Calculated properties

When the (010) surface plane of Fe2CoPt (Immm) (film thickness 6.4 Å) is calculated with r2SCAN meta-GGA, the work function is 4.89 eV.
When a Nb-on-Ti substitution (6-fold site) in HfTiO4 (Cm) (with 16.7% niobium) is calculated with PBEsol+U, the net spin magnetisation per cell is 1 Bohr magnetons and the highest spin moment of any atom is 0.377 Bohr magnetons.
We ran GGA-PBE on the (110) surface plane of NbTaC2 (P4/mmm) (film thickness 4.4 Å) and found that its work function is 3.46 eV.
We ran GGA-PBEsol on the (111) surface plane of face-centered cubic Pd (film thickness 4.5 Å) and found that its DOS near E_F (about ±0.2 eV) is 2.333 states/eV per atom.